Task: estimate the GGA-PBEsol result for ordered Sn0.3Ge0.7 (space group #160).
Answer: formation energy per atom 0.1 eV/atom

Task: estimate the LDA result for Fe1 Mn2 Sn3 (space group #65).
Answer: formation energy per atom 0.0 eV/atom

Task: estimate the PET-OMat-S (machine-learned potential) result for AgSn3 (space group P4/mmm).
Answer: formation energy per atom 0.0 eV/atom

Q: What does GGA-PBEsol give for Al2 Ga3 Sb6 Tl1 (space group #156)?
A: The formation energy per atom is 0.0 eV/atom.

Q: What does GGA-PBEsol give for Ca1 F6 Li1 Sc1 (space group #174)?
A: The formation energy per atom is -3.7 eV/atom.

Task: estimate the r2SCAN-L result for Lu1 N3 Zr2 (space group #139).
Answer: formation energy per atom -1.9 eV/atom

Task: estimate the HSE result for As4 Au1 In3 (space group #121).
Answer: formation energy per atom -0.1 eV/atom

Task: estimate the HSE result for In1 Mn1 Si1 (space group #47).
Answer: formation energy per atom 0.3 eV/atom

Q: What does HSE give for Ba2 H6 Mg1 (space group #164)?
A: The formation energy per atom is -0.5 eV/atom.

Task: estimate the TPSS result for Hg1 Pb2 Sn1 Te4 (space group #99) (remark: doubtful: it includes the strain energy of another functional's geometry).
Answer: formation energy per atom -0.3 eV/atom

Task: estimate the GGA-PBEsol result for Ga1 La1 Y1 Zn1 (space group #216).
Answer: formation energy per atom -0.5 eV/atom

Q: What does r²SCAN give for In2Ga5P4As3 (space group Cm)?
A: The formation energy per atom is -0.4 eV/atom.

Q: What does SevenNet-0 (machine-learned potential) give for K2MgBrClI2 (space group Immm)?
A: The formation energy per atom is -1.7 eV/atom.

Task: estimate the r²SCAN result for Ac1 Li1 Pb2 Se4 (space group #139).
Answer: formation energy per atom -1.3 eV/atom

Task: estimate the r2SCAN+rVV10 result for LaTiPt2Zn (space group I-4m2).
Answer: formation energy per atom -0.9 eV/atom

Q: What does optB88-vdW give for Ga1 La1 Pd1 Zn1 (space group #160)?
A: The formation energy per atom is -0.6 eV/atom.